First-principles data

* cubic zinc(II) sulfide, at 2 GPa: PBE calculated energy band gap 2.1 eV [measured: ZnS (sphalerite, F-43m) at ambient pressure: band gap = 3.6 eV (at Γ)]
* ordered HgSe0.5Te0.5 [P3m1]: PBE lowest optical-branch frequency at the BZ center (negative for an imaginary mode) 16.73 cm-1